DFT results

PBEsol gives a neutral In-on-Al antisite (site 1 of 2) in In3Al2Sb5 [Cm] (30-atom cell, from the pure elements) a defect formation enthalpy ΔH$_{f}$ of 0.02 eV.